Task: estimate the r²SCAN+rVV10 result for a Hf_{Mo} center in TaWMo2Se8 (P-6m2) (1 in 6).
Answer: lattice constant a 3.375 Å, lattice parameter c 26.05 Å, average of the 6 shortest interatomic distances from the doping site 2.631 Å and per-atom volume change ΔV/V0 1.413 %

Task: estimate the HSE06 hybrid DFT result for a vanadium dopant on a Si site (site 2 of 2) in SiO2 (C2/c) (1 in 18).
Answer: lattice constant a 14.00 Å, length of lattice vector b 5.074 Å, lattice parameter c 8.891 Å, average of the 4 shortest interatomic distances from the doping site 1.762 Å and per-atom volume change ΔV/V0 2.014 %

Task: estimate the r2SCAN meta-GGA result for a Sn_{Si} center in Co2CuSi2 (P4/mbm) (1 in 12).
Answer: lattice constant a 6.616 Å, lattice parameter c 2.600 Å, average of the 11 shortest interatomic distances from the doping site 2.565 Å and per-atom volume change ΔV/V0 3.267 %

Task: estimate the HSE06+D3 result for LiOH (P4/nmm).
Answer: lattice constant a 3.472 Å and lattice parameter c 4.162 Å
As measured, it has a = 3.56 Å (PbO type).

Task: estimate the r2SCAN meta-GGA result for I substituting for Te in TiCu3Te3Se (R3m) (1 in 12).
Answer: lattice constant a 8.291 Å, lattice parameter c 10.22 Å, average of the 4 shortest interatomic distances from the doping site 2.723 Å and per-atom volume change ΔV/V0 0.927 %

Q: What does r2SCAN meta-GGA give for Y4Ag2InGa (R-3m)?
A: The lattice constant a is 5.171 Å and the lattice parameter c is 25.28 Å.

Q: What does r2SCAN meta-GGA give for Hf5Ga2Sb (Fmmm)?
A: The lattice constant a is 10.12 Å, the length of lattice vector b is 10.12 Å and the lattice parameter c is 12.47 Å.

Task: estimate the rVV10 result for a Ti_{Mn} center in MnTe2 (P-3m1) (1 in 9).
Answer: lattice constant a 3.891 Å, lattice parameter c 6.180 Å, average of the 6 shortest interatomic distances from the doping site 2.780 Å and per-atom volume change ΔV/V0 0.942 %

Q: What does r2SCAN meta-GGA give for a Co_{Al} center in Pt2CuAl (P4/mmm) (1 in 8)?
A: The lattice constant a is 3.967 Å, the lattice parameter c is 3.491 Å, the average of the 12 shortest interatomic distances from the doping site is 2.699 Å and the per-atom volume change ΔV/V0 is -0.119 %.

Q: What does GGA-PBEsol give for a (10-11)-oriented film of Y4Rh2Au (about 12 Å thick (on the ordered crystal's own axes))?
A: The lattice constant a is 4.829 Å, the length of lattice vector b is 15.97 Å, the ⟨dNN⟩ is 2.806 Å and the geometric thickness (center to center of the outermost atoms) is 11.26 Å.

Q: What does r2SCAN meta-GGA give for TiNbO4 (Pmma)?
A: The lattice constant a is 3.910 Å, the length of lattice vector b is 6.252 Å and the lattice parameter c is 8.936 Å.

Task: estimate the r2SCAN meta-GGA result for a Ge_{Si} center (next to 1 Mo, 5 Si and 4 W) in W3MoSi8 (Cmmm) (6.25% Ge).
Answer: lattice constant a 6.441 Å, length of lattice vector b 15.66 Å, lattice parameter c 3.219 Å, average of the 10 shortest interatomic distances from the doping site 2.645 Å and per-atom volume change ΔV/V0 0.762 %

Q: What does GGA-PBEsol give for a Lu_{Sn} center in chalcopyrite CdSnP2 (I-42d) (1 in 8)?
A: The lattice constant a is 5.862 Å, the lattice parameter c is 11.74 Å, the average of the 4 shortest interatomic distances from the doping site is 2.614 Å and the per-atom volume change ΔV/V0 is 0.653 %.

Q: What does r2SCAN meta-GGA give for Mn substituting for Ti (next to 6 Pt, 4 Ti and 2 Zn) in Ti3Pt2Zn (Pmma) (1 in 12) (remark: doubtful)?
A: The lattice constant a is 13.62 Å, the length of lattice vector b is 2.818 Å, the lattice parameter c is 4.780 Å, the average of the 12 shortest interatomic distances from the doping site is 2.791 Å and the per-atom volume change ΔV/V0 is -0.424 %.

Task: estimate the r2SCAN meta-GGA result for In substituting for Al (site 1 of 3) in MgAl6HfN8 (C2/m) (1 in 12).
Answer: lattice constant a 19.41 Å, length of lattice vector b 2.979 Å, lattice parameter c 5.115 Å, average of the 6 shortest interatomic distances from the doping site 2.180 Å and per-atom volume change ΔV/V0 3.375 %

Q: What does GGA-PBEsol give for TiPtPd (Pnma)?
A: The lattice constant a is 4.925 Å, the length of lattice vector b is 4.408 Å and the lattice parameter c is 8.216 Å.

Q: What does r2SCAN meta-GGA give for a Hg_{Ga} center in L12 Fe3Ga (12.5% Hg)?
A: The lattice constant a is 3.665 Å, the average of the 12 shortest interatomic distances from the doping site is 2.657 Å and the per-atom volume change ΔV/V0 is 2.025 %.

Q: What does r2SCAN meta-GGA give for Ba2PtSi (R3m)?
A: The lattice constant a is 4.364 Å and the lattice parameter c is 27.13 Å.

Task: estimate the r2SCAN meta-GGA result for Cl substituting for Se (next to 2 Cu and 2 Rh) in Cu2RhSe4 (P2/m) (1 in 16).
Answer: lattice constant a 6.057 Å, length of lattice vector b 3.799 Å, lattice parameter c 6.754 Å, average of the 4 shortest interatomic distances from the doping site 2.675 Å and per-atom volume change ΔV/V0 2.195 %

Q: What does r2SCAN meta-GGA give for MnNiSe2O8 (P-3m1) (remark: not the ground state)?
A: The lattice constant a is 5.353 Å and the lattice parameter c is 6.162 Å.

Task: estimate the r2SCAN meta-GGA result for a Ga_{Co} center (next to 8 Co and 4 Pt) in Co5Pt2Pd (I4/mmm) (1 in 20).
Answer: lattice constant a 5.252 Å, lattice parameter c 7.439 Å, average of the 12 shortest interatomic distances from the doping site 2.690 Å and per-atom volume change ΔV/V0 -0.191 %

Task: estimate the r2SCAN meta-GGA result for an Al_{Ge} center in Mg4Ir2GeSi (P-6m2) (1 in 4).
Answer: lattice constant a 4.220 Å, lattice parameter c 8.804 Å, average of the 3 shortest interatomic distances from the doping site 2.461 Å and per-atom volume change ΔV/V0 0.148 %

Task: estimate the r2SCAN meta-GGA result for Ta2CN (Cmc2_1).
Answer: lattice constant a 5.733 Å, length of lattice vector b 5.975 Å and lattice parameter c 5.182 Å

Q: What does r2SCAN meta-GGA give for BaRuO4F (C2/m)?
A: The lattice constant a is 10.49 Å, the length of lattice vector b is 8.332 Å and the lattice parameter c is 7.373 Å.